Calculated properties

Q: What does r2SCAN-D4//ωB97X-D3(BJ) give for the gas-phase dissociative electron attachment e⁻ + YCl2(NMe2) → YCl(NMe2)⁻ + Cl (remark: not checked against measurements)?
A: The thermodynamic energy threshold E$_{thr}$ at 0 K is 4.56 eV.